- hexagonal TiB₂ (No. 191), Ga diffusion by exchange with a vacancy, on Ti's site, paired with a vacancy of Ti: PBEsol on r2SCAN geometries (remark: not checked against measurements; an upper bound; activation energies built on it missed their lab check) barrier to migration parallel to the (001) plane 5.33 eV, Em (3D), upper bound 8.89 eV, highest saddle-point energy for solute jumps, relative to the most stable solute–vacancy pair 0.41 eV
- trigonal V₂N (No. 162), Pt hopping between interstitial positions: optB86b-vdW on r2SCAN geometries (remark: not checked against measurements) barrier to migration parallel to the (001) plane 2.47 eV, migration barrier in all three dimensions 3.14 eV, dissolution energy of Pt at the rate-limiting saddle point (reference: bulk platinum) 7.07 eV